Computed values

At the PBEsol level, Fe4Co5 (I4/mmm) shows a magnetization M of 1.95 Bohr magnetons per atom.
At the HSE06 level, PbSi<sub>4</sub>C<sub>5</sub> (Imm2) (remark: doubtful) shows an electron effective mass of 0.29 m0.